Calculated properties

Compound & Space group & Method & Result \\
\hline
GaRhTaO$_{6}$ & P4$_{2}$nm & r2SCAN & energy above the ground-state hull 79 meV per atom; cohesive energy per atom 5.73 eV atom⁻¹; density 7.72 g/cm³; energy of formation including the spin-orbit interaction -2.032 eV atom⁻¹ \\
V$_{3}$WCr$_{4}$ & P4/mmm & r2SCAN & V 3d projected DOS at the Fermi level (states/eV per V atom) 0.74; W 5d projected DOS at the Fermi level (states/eV per W atom) 0.20; Cr 3d projected DOS at the Fermi level (states/eV per Cr atom) 0.66 \\